Crystal  Case  Method  Core-level Ir 4f7/2 binding energy (from the Fermi level, calibrated to one measured line) [eV]  Core-level Ir 4f7/2 binding-energy shift (relative to the substrate's own line) [eV]
Ir(111) with a quarter monolayer of O adsorbed at fcc hollows in a (2×2) pattern  surface Ir atom (bonded to 9 Ir, and to O of the adsorbate; 1.2 Å below the adsorbate-free surface's top heavy atom) beside intact adsorbed MeOH, coverage 0.98 × 10¹⁴ cm⁻²  RPBE ΔSCF on r²SCAN+rVV10 geometries  60.46  -0.35